{"compound": "Mo2Fe2O9", "space_group": "Cmc2_1", "method": "r²SCAN+U", "net magnetization after relaxing the spin orientations [T]": 0.00, "m_net per magnetic atom (spins free to rotate) [Bohr magnetons]": 0.00}
{"compound": "Fe4Sr3O9", "space_group": "Im-3", "method": "r²SCAN+U", "net magnetization after relaxing the spin orientations [T]": 0.00, "energy of the FM state above the lowest magnetic order (collinear or noncollinear) [meV per magnetic atom]": 275}